First-principles data

DFT (r2SCAN) run on Ti4TaRu3Cu2 [Cm], neutral Cu-on-Ru antisite (site 1 of 3), 30-atom cell, from the pure elements finished: E_f = 1.2 eV
DFT (LDA) run on CaNi₄Al₈ intermetallic [No. 12], neutral calcium-on-nickel antisite, 26-atom cell, from the pure elements (remark: doubtful: it includes the strain energy of another functional's geometry) finished: E_f = 3.8 eV
AM05 run on NbNi₂Sn intermetallic [No. 225], neutral niobium vacancy defect, 32-atom cell, from the pure elements (remark: doubtful: it includes the strain energy of another functional's geometry) finished: E_f = 0.5 eV
DFT (PBEsol) run on BaSrPdAg intermetallic [No. 216], neutral strontium vacancy defect, 32-atom cell, from the pure elements finished: E_f = 1.7 eV
DFT (r2SCAN) run on In3Se4, neutral In vacancy (6-fold site) in a sheet, 28-atom cell, In-rich finished: E_f = 0.7 eV
DFT (PBEsol) run on Al₆PAs₅ [No. 21], neutral aluminum vacancy defect (next to 4 As), 48-atom cell, from the pure elements (remark: doubtful) finished: E_f = 4.1 eV
N12 run on YFeGe2 [R-3m], neutral Y vacancy, 32-atom cell, from the pure elements (remark: not the ground state; doubtful: it includes the strain energy of another functional's geometry) finished: E_f = 4.2 eV
DFT (r2SCAN) run on MoSiC₂ [No. 1], neutral silicon-on-molybdenum antisite (site 1 of 3), 24-atom cell, from the pure elements finished: E_f = 0.5 eV
DFT (LDA) run on vanadium niobium molybdenum oxide VNbMo₂O₁₀ [No. 99], neutral oxygen vacancy defect (next to 1 Mo and 1 V), 28-atom cell, from the pure elements (remark: doubtful: it includes the strain energy of another functional's geometry) finished: E_f = 3.7 eV
r²SCAN+D3(BJ) run on In3GaTe2Se2 [P3m1], neutral Ga vacancy (site 1 of 2), 48-atom cell, from the pure elements finished: E_f = 2.4 eV
r²SCAN+rVV10 run on iron indium gallium oxide FeInGaO₄ [No. 74], neutral gallium vacancy defect, 28-atom cell, from the pure elements finished: E_f = 2.9 eV
MS0 run on CeCr4Mn3O12 [Im-3], neutral Cr vacancy, 40-atom cell, from the pure elements (remark: not the ground state; doubtful: it includes the strain energy of another functional's geometry) finished: E_f = 5.1 eV
vdW-DF2 run on Ti4MoAl3 [Cm], neutral Ti-on-Al antisite (next to 3 Al, 2 Mo and 7 Ti), 32-atom cell, from the pure elements (remark: doubtful: it includes the strain energy of another functional's geometry) finished: E_f = 0.8 eV
DFT (r2SCAN) run on CdZn7SeTe7 [P1], neutral Se interstitial, 32-atom cell, from the pure elements finished: E_f = 1.7 eV
hybrid DFT (HSE06) run on calcium cobalt boride CaCo₃B₂ [No. 191], neutral cobalt vacancy defect, 36-atom cell, from the pure elements (remark: doubtful: it includes the strain energy of another functional's geometry) finished: E_f = 2.4 eV
DFT (r2SCAN) run on Ba₂Ag₃ZnAl₄ intermetallic [No. 115], neutral zinc vacancy defect, 40-atom cell, from the pure elements finished: E_f = 1.1 eV
DFT (LDA) run on chromium nickel germanide CrNiGe [No. 63], neutral germanium-on-chromium antisite, 24-atom cell, from the pure elements (remark: doubtful: it includes the strain energy of another functional's geometry) finished: E_f = 1.1 eV
AM05 run on indium gallium aluminum antimonide InGa₃Al₃Sb₇ [No. 44], neutral aluminum-on-gallium antisite (site 3 of 3), 28-atom cell, from the pure elements (remark: doubtful: it includes the strain energy of another functional's geometry) finished: E_f = 0.1 eV
DFT (PBEsol) run on calcium yttrium nickel arsenide CaYNi₂As₂ [No. 194], neutral calcium-on-arsenic antisite, 36-atom cell, from the pure elements finished: E_f = 4.2 eV
DFT (PBEsol) run on Ta3NbV2C6 [P3m1], neutral C vacancy (site 4 of 6), 48-atom cell, from the pure elements (remark: doubtful) finished: E_f = 0.2 eV
DFT (r2SCAN) run on molybdenum oxide MoO₃ [No. 52], neutral fluorine interstitial defect, 32-atom cell, O-rich (remark: doubtful: it includes the strain energy of another functional's geometry) finished: E_f = 0.8 eV
hybrid DFT (HSE06) run on SrRuCuO5 [C2/c], neutral Sr vacancy, 32-atom cell, from the pure elements (remark: doubtful: it includes the strain energy of another functional's geometry) finished: E_f = 7.9 eV
DFT (r2SCAN) run on Mo₄Al₃ intermetallic [No. 139], neutral molybdenum vacancy defect (next to 5 Al and 9 Mo), 35-atom cell, Al-rich finished: E_f = 1.8 eV
DFT (PBEsol) run on cobalt aluminum germanide Co₂AlGe [No. 225], neutral germanium-on-aluminum antisite, 32-atom cell, from the pure elements finished: E_f = 1.2 eV
DFT (PBEsol) run on Zr5Pb3 [P63/mcm], neutral H interstitial, 32-atom cell, Pb-rich finished: E_f = -0.5 eV
MACE-MPA-0 (machine-learned potential) run on Ta2CrPd9 [P4/mmm], neutral Cr-on-Ta antisite, 24-atom cell, from the pure elements finished: E_f = 0.7 eV
DFT (PBEsol) run on lanthanum iridium germanide LaIrGe [No. 194], neutral hydrogen interstitial defect, 24-atom cell, from the pure elements finished: E_f = -0.4 eV
PET-OMat-S (machine-learned potential) run on Fe2CrCSn [P4/mmm], neutral Fe-on-Cr antisite, 30-atom cell, from the pure elements finished: E_f = 0.1 eV
vdW-DF-cx run on MoW₃S₃Te₅ [No. 1], neutral sulfur vacancy defect (site 3 of 3), 24-atom cell, from the pure elements (remark: doubtful: it includes the strain energy of another functional's geometry) finished: E_f = 4.5 eV
DFT (r2SCAN) run on Y₃PdZn₂ intermetallic [No. 123], neutral zinc vacancy defect, 24-atom cell, from the pure elements finished: E_f = 1.5 eV
DFT (PBEsol) run on neptunium hydride NpH₃ [No. 164], neutral nitrogen interstitial defect, 48-atom cell, H-rich finished: E_f = -2.4 eV
r²SCAN-L run on Ta7NbC8 [P2/m], neutral C vacancy (site 3 of 4), 32-atom cell, from the pure elements (remark: doubtful: it includes the strain energy of another functional's geometry) finished: E_f = 0.7 eV